{"compound": "LiS2Y", "space_group": "R-3m, rhombohedral", "system": "neutral interstitial Y (Y_{i}), simulation box of 28 atoms", "method": "PBEsol", "largest shift of a host atom [Å]": 3.382}
{"compound": "ordered ZrVGe0.5Si0.5", "space_group": "P4mm, tetragonal", "system": "neutral interstitial vanadium, simulation box of 24 atoms", "method": "PBEsol", "largest shift of a host atom [Å]": 0.927}